First-principles data

Task: estimate the LAK result for an Au-for-Ir substitution (14-fold site) in rhombohedral Zr₃Ir₄ intermetallic [R3̄, no. 148] (site fraction 1/16) (remark: doubtful: it includes the strain energy of another functional's geometry).
Answer: ΔE_sub 0.15 eV

Task: estimate the LDA result for an Al-for-Ge substitution (5-fold site) in tetragonal LaNiGe₃ (lanthanum nickel germanide) [I4mm, no. 107] (site fraction 1/15) (remark: doubtful: it includes the strain energy of another functional's geometry).
Answer: ΔE_sub -0.03 eV

Q: What does SOGGA11 give for a Ti-for-vanadium substitution in tetragonal VW₃Cr₄ intermetallic [P4/mmm, no. 123] (site fraction 1/4) (remark: doubtful: it includes the strain energy of another functional's geometry)?
A: The ΔE_sub is 0.09 eV.

Task: estimate the SOGGA result for a Bi-for-Ba substitution (8-fold site) in beta-dibarium titanate (site fraction 1/8) (remark: doubtful: it includes the strain energy of another functional's geometry).
Answer: ΔE_sub 5.57 eV

Task: estimate the r2SCAN result for Si substituting for P (site 1 of 2) in Al2PAs [R3] (1 in 8).
Answer: ΔE_sub 2.20 eV

Q: What does r2SCAN give for Pb substituting for In in NbIn [I4/mmm] (1 in 12)?
A: The ΔE_sub is 0.39 eV.

Task: estimate the MACE-MPA-0 (machine-learned potential) result for a Na-for-Mo substitution in rocksaline MgMoN₂ (site fraction 1/8).
Answer: ΔE_sub 3.56 eV

Task: estimate the PBEsol result for a B-for-Al substitution in orthorhombic silver aluminum oxide [Pna2₁, no. 33] (site fraction 1/8).
Answer: ΔE_sub 1.67 eV